r²SCAN+D4 predicts that Ag2Cu7Al3 (space group Imm2) has an average DOS within approximately ±0.4 eV of the Fermi level of 0.274 states/eV per atom. r2SCAN predicts that the (100) surface of BeAg2SnS4 (space group I-42m) (10.5 Å film) has a VBM depth below vacuum of 5.53 eV.